Computed values

Task: estimate the SG4 result for TlInCuCl<sub>2</sub>Br<sub>2</sub> (Cmcm).
Answer: D(E) averaged from about 0.4 eV below to about 0.4 eV above E<sub>F</sub> 0.428 states/eV per atom

Q: What does DFT-PBEsol give for Sc2Co4SnGe (P4/nmm) (on the lattice of Sc2Ir4SnGe)?
A: The D(E) averaged from about 0.4 eV below to about 0.4 eV above E<sub>F</sub> is 0.842 states/eV per atom, the Hill shear modulus is 47.73 GPa, the isotropic Young's modulus in the Voigt–Reuss–Hill (VRH) scheme is 118.8 GPa, the C<sub>11</sub> is 138.4 GPa, the C<sub>12</sub> is 74.86 GPa and the C<sub>13</sub> is 45.57 GPa.

Q: What does DFT (LDA) give for bismuth monosulfide (P-3m1) (+2.4% shear, axes [1-100] and [0001]) (remark: doubtful)?
A: The D(E) averaged from about 0.4 eV below to about 0.4 eV above E<sub>F</sub> is 0.154 states/eV per atom.

Task: estimate the DFT (LDA) result for Co3Al2Si (P4/mmm) (no spin).
Answer: D(E) averaged from about 0.4 eV below to about 0.4 eV above E<sub>F</sub> 0.608 states/eV per atom

Q: What does AM05 give for La4Cu4As3P (Imm2) (at 3 GPa)?
A: The D(E) averaged from about 0.4 eV below to about 0.4 eV above E<sub>F</sub> is 0.614 states/eV per atom.

Task: estimate the DFT-PBEsol result for BaSrZrTaO<sub>6</sub> (I-4m2).
Answer: D(E) averaged from about 0.4 eV below to about 0.4 eV above E<sub>F</sub> 0.189 states/eV per atom

Q: What does DFT-r2SCAN give for PtSiGe (P4/nmm)?
A: The D(E) averaged from about 0.4 eV below to about 0.4 eV above E<sub>F</sub> is 0.298 states/eV per atom.

Task: estimate the DFT-HSE06 result for Sc5Ge3 (P63/mcm) (+1.6% uniaxial strain along [1-100]).
Answer: D(E) averaged from about 0.4 eV below to about 0.4 eV above E<sub>F</sub> 0.425 states/eV per atom, E<sub>strained</sub> − E<sub>unstrained</sub> 3.122 meV atom⁻¹ and uniaxial stress σ (positive in tension) 3.074 GPa

Q: What does WC give for BaNi2Zn3 (Cmcm)?
A: The D(E) averaged from about 0.4 eV below to about 0.4 eV above E<sub>F</sub> is 0.584 states/eV per atom.

Q: What does DFT-PBEsol give for ZrTiN<sub>2</sub> (P2/m)?
A: The D(E) averaged from about 0.4 eV below to about 0.4 eV above E<sub>F</sub> is 0.421 states/eV per atom and the relative energy vs. C2 ordering is 21.18 meV atom⁻¹.

Task: estimate the optB86b-vdW result for Nb<sub>3</sub>W<sub>6</sub>Ta<sub>2</sub>Mo (Immm).
Answer: D(E) averaged from about 0.4 eV below to about 0.4 eV above E<sub>F</sub> 0.585 states/eV per atom

Task: estimate the DFT-HSE06 result for Ca<sub>4</sub>Ag<sub>4</sub>Bi<sub>3</sub>Sb (I4mm).
Answer: D(E) averaged from about 0.4 eV below to about 0.4 eV above E<sub>F</sub> 0.045 states/eV per atom

Task: estimate the DFT-r2SCAN result for Co3Sn4 (C2/m) (no spin).
Answer: D(E) averaged from about 0.4 eV below to about 0.4 eV above E<sub>F</sub> 0.919 states/eV per atom

Q: What does DFT-r2SCAN give for MoAl<sub>5</sub> (P321)?
A: The D(E) averaged from about 0.4 eV below to about 0.4 eV above E<sub>F</sub> is 0.222 states/eV per atom.

Task: estimate the r2SCAN+SOC result for Hf<sub>3</sub>TiRh<sub>4</sub>Ge<sub>4</sub> (Pm).
Answer: D(E) averaged from about 0.4 eV below to about 0.4 eV above E<sub>F</sub> 0.615 states/eV per atom

Task: estimate the DFT-HSE06 result for Ba<sub>2</sub>SrAg<sub>3</sub>In<sub>9</sub> (Fmm2).
Answer: D(E) averaged from about 0.4 eV below to about 0.4 eV above E<sub>F</sub> 0.375 states/eV per atom